First-principles data

Crystal & Space group & System & Theory & Ionization energy [eV] \\
\hline
Cs2MoOCl5 & I4mm & (100) surface, 7.2 Å film & DFT (PBEsol) & 5.3 \\